{"formula": "CaBr₂Cl₂", "sg": "P1̄", "xc": "r²SCAN", "direction-averaged optical dielectric constant": 3.637, "long-wavelength index of refraction (isotropic average)": 1.907}
{"formula": "Cs₂Au₂HfSe₃S", "sg": "P1", "xc": "GGA-PBEsol", "remark": "doubtful", "direction-averaged optical dielectric constant": 6.415, "long-wavelength index of refraction (isotropic average)": 2.533}